First-principles data

Crystal  Space group  Case  Method  Result
CrVO4-type iron(III) vanadate  -  at 300 K  r²SCAN+U  lattice component of thermal conductivity (κl) 11 W/(m·K); κL (isotopically pure) 11 W/(m·K); lattice contribution to the thermal conductivity with 100 nm grains 6.8 W/(m·K); thermal diffusivity due to phonons 4.2 mm²/s; isochoric heat capacity Cv 2.54 MJ/(m³ K); heat-capacity-weighted mean anharmonic linewidth relative to frequency (%) 1.8
kurgantaite SrCaB5O9Cl·H2O  -  hole transport  r²SCAN with spin–orbit coupling  max. power factor/τ (T = 300 K) 9.1 ×10¹⁰ W/(m K² s); max. power factor/τ (T = 600 K) 9.2 ×10¹⁰ W/(m K² s); max. power factor/τ (T = 900 K) 8.1 ×10¹⁰ W/(m K² s)
KVOF3  Pnma  at 300 K  r²SCAN+U  cubic anharmonic force as a percentage of the harmonic force at classical thermal displacements 19; percent of heat-carrying phonon scattering due to four-phonon processes 17; percentage contribution of tunneling to thermal conductivity 32
erbium(III) hydroxide  P63/m  -  r²SCAN  average on-site IFC (Er) 244 N/m; average on-site IFC (O) 382 N/m; average on-site IFC (H) 286 N/m